Calculated properties

HKO3Te (P-1, no. 2) | r2SCAN shifted to the HSE06 gap | direct absorption onset at α = 1 μm⁻¹ 4.91 eV | calculated offset of the absorption onset above the band gap 0.31 eV | direct absorption onset at α = 10 μm⁻¹ 5.36 eV | α at 589 nm (direct transitions only) 0.00 per μm | ideal solar cell efficiency η (thickness L = 0.5 μm, direct absorption) 0.0 %
AlMgRu (I4mm, no. 107) | r2SCAN meta-GGA | real part of the dielectric constant at a wavelength of 633 nm 3.3 | optical dielectric constant (imaginary part, 633 nm) 13
YScCSe (P-6m2) | r2SCAN meta-GGA | λ_dip (reflectance) 410 nm | reflectivity at the dip 26 %
InPd4Pt3 (C2/m, no. 12) | r2SCAN meta-GGA | elastic stiffness C44 68.1 GPa | elastic stiffness C55 51.6 GPa | elastic stiffness C66 83.7 GPa | elastic stiffness C15 -21.7 GPa | elastic stiffness C25 1.8 GPa | elastic stiffness C35 21.4 GPa
Cl6KPuSn (P42nm, no. 102) | r2SCAN+U | net spin moment 0.56 Bohr magnetons per atom
Al9CaSr2 (R-3m, no. 166) | r2SCAN meta-GGA | average volume per atom 21.5 Å³/atom
BiCaLa2O6 (R3, no. 146) | HSE06 hybrid DFT | calculated minimum vertical gap between the valence and conduction bands 1.30 eV | calculated band-gap energy (incl. SOC) 1.20 eV
C15H12BrFN2O4 (P1, no. 1) | HSE06 hybrid DFT | calculated electronic band gap 3.91 eV
B2FeRh5Sc2 (P4/mbm, no. 127) | r2SCAN meta-GGA | average partial charge on scandium by Bader partitioning 1.65 e | average partial charge on iron by Bader partitioning 0.59 e | average partial charge on rhodium by Bader partitioning -0.72 e | average partial charge on boron by Bader partitioning -0.14 e
Cu2Lu2O5 (Pna21, no. 33) | r2SCAN meta-GGA | ΔE to next VB (same spin) 0.00 eV
BaLa3Se4 (P63/mmc) | r2SCAN+rVV10 | average volume per atom 29.7 Å³/atom
AlK2P2S7 (C2/m, no. 12) | r2SCAN+rVV10 | calculated electronic band gap 2.53 eV